## Li2CeYSe4 (space group P2/m)
r²SCAN results
EFG Vzz (Y): 0.93 ×10²¹ V/m²
asymmetry parameter of the electric field gradient at Y: 0.43

## intermetallic CaAu2In (space group #194)
r²SCAN results
EFG Vzz (Ca): -0.91 ×10²¹ V/m²
asymmetry parameter of the electric field gradient at Ca: 0.00
absolute value of eQV_zz/h at the calcium nucleus: 0.899 MHz
position of the highest-frequency peak in the calcium NQR spectrum: 0.193 MHz
EFG Vzz (In): 17.9 ×10²¹ V/m²
asymmetry parameter of the electric field gradient at In: 0.00